DFT results

compound, space group, case, method, calculated electronic band gap [eV], expt.
AsSe (arsenic monoselenide), P21/c, at 6 GPa, ωB97X, 5.43, "AsSe (amorphous) at ambient pressure: optical gap = 1.55 eV (298 K, photon energy where absorption coefficient is about 8 cm-1, optical transmission)"
Hf3Pb, Pm-3n, -, HSE03, 0.00, -
CrPt5, P4/mmm, -, mBEEF, 0.00, -
YbPd2Pt, P4/mmm, +0.8% biaxial strain in the (001) plane, hybrid DFT (HSE06), 0.00, -
K2H4CoSe2O10, P-1, -, hybrid DFT (HSE06), 3.99, -
NaLi3Nb4O12, Im-3m, -, DFT (r2SCAN), 2.10, -
InGa3AlSb5, Cm, +1.5% uniaxial strain along [1-100], DFT (r2SCAN), 0.15, -
Nb2Sn3Se10, C2/m, on the lattice of Nb2Sn3S10, HISS, 0.00, -